Simulation summary

| crystal | space group | system | method | result |
|---|---|---|---|---|
| tetragonal Y2IrAl8 | P4/mmm | 193Ir Mössbauer spectroscopy | r2SCAN | Ir IS vs. Ir metal 0.70 mm/s |
| TiRuIr2 | P4/mmm | 193Ir Mössbauer spectrum | r2SCAN | Ir IS vs. Ir metal 1.09 mm/s |
| Ni4IrPd | P4/mmm | 193Ir Mössbauer spectrum | r2SCAN | Ir IS vs. Ir metal 0.64 mm/s |
| orthorhombic HfMnIr2 | Pmmm | 193Ir Mössbauer spectroscopy | r2SCAN | Ir IS vs. Ir metal 0.65 mm/s |
| cubic CaLaIrPd | F-43m | 193Ir Mössbauer spectroscopy | r2SCAN | Ir IS vs. Ir metal 2.36 mm/s; quadrupole splitting (QS) at the Ir site 0.00 mm/s |
| monoclinic Ba8IrPt2 | C2/m | 193Ir Mössbauer spectroscopy | r2SCAN | Ir IS vs. Ir metal 3.00 mm/s |
| tetragonal BaRhIrGa2 | P4/nmm | 193Ir Mössbauer spectroscopy | r2SCAN | Ir IS vs. Ir metal 1.04 mm/s |
| orthorhombic TiTa2Ir | Ama2 | 193Ir Mössbauer spectroscopy | r2SCAN | Ir IS vs. Ir metal 1.64 mm/s |
| tetragonal TaMnIr2 | I4/mmm | 193Ir Mössbauer spectroscopy | r2SCAN | Ir IS vs. Ir metal 0.77 mm/s |
| monoclinic SnIrS4 | C2/m | 193Ir Mössbauer spectroscopy | r²SCAN+rVV10 | Ir IS vs. Ir metal -0.40 mm/s |
| monoclinic La6Ir2TeSe3 | C2/m | 193Ir Mössbauer spectroscopy | r²SCAN+rVV10 | Ir IS vs. Ir metal 3.67 mm/s |
| hexagonal Zr6IrIn2 | P-62m | 193Ir Mössbauer spectroscopy | r2SCAN | Ir IS vs. Ir metal 2.64 mm/s |